Simulation summary

Compound & Space group & System & Functional & Calculated smallest direct gap [eV] \\
\hline
HfZrO4 & Pmn21 & +3% uniaxial strain along [100], other dimensions held & HSE06 & 4.908 \\
SnGeO₄ & I-4m2 & under 5 GPa & DSH & 5.374 \\
TiSi₃C₄ & P3m1 & +2.4% [1-100] uniaxial strain, lateral dimensions fixed & M08-HX & 4.437 \\
HgMg₃S₃Te & Pmm2 & - & M08-HX & 3.844 \\